According to LDA, Pb₃SnS₄ (space group Amm2, orthorhombic) has an E_form of -0.58 eV per atom.